DFT results

## Zr3Co2Ga3 (P-62m)
PET-OMat-S (machine-learned potential) results
lowest optical phonon frequency at Γ (imaginary shown as negative): 112.8 cm⁻¹

## TiNbW₂Al₁₂ (Pmmm), under uniaxial strain of +1.5% in the [100] direction
SCAN results
density of states within about 0.4 eV of the Fermi energy: 0.316 states/eV per atom

## C₁₀H₆As₄O₄ (Fmmm)
rVV10 results
atomic volume: 14.9 A^3/atom

## Pt₄Se (P4̄2₁c)
DFT-LDA results
remark: doubtful: it includes the strain energy of another functional's geometry
E_f: 0.24 eV atom⁻¹

## Na₅HCl₄ (I4/mmm)
DFT (PBEsol) results
compression modulus: 25 GPa

## cubic perovskite GeTiO₃
DFT (PBEsol) results
polycrystalline shear modulus in the Voigt-Reuss-Hill approximation: 88.36 GPa
Hill-averaged Young's modulus: 230.8 GPa
stiffness matrix element C11: 347.6 GPa
stiffness matrix element C12: 123.3 GPa
stiffness matrix element C44: 75.27 GPa

## LuSi₂ (I4₁/amd)
DFT (r2SCAN) results
density of states within about 0.2 eV of the Fermi energy: 0.318 states/eV per atom

## He (P63/mmc), at 1.5 GPa
rVV10 results
atomic volume: 10.1 A^3/atom

## Rb₂K₂ZnP₂ (R3̄m)
PET-OMat-S (machine-learned potential) results
compression modulus: 15 GPa

## Ga₇AlTe₃Se₅ (P3m1), -0.75% isotropic strain within the (0001) plane
r2SCAN+D3(BJ) results
strain component in the direction normal to (0001): 0.529 %

## GeSe₂ (I4̄2d), at 8 GPa
hybrid DFT (HSE06) results
average electron effective mass: 0.34 m0

## PdNiInSn (P4mm)
DFT-LDA results
calculated electronic band gap: 0.00 eV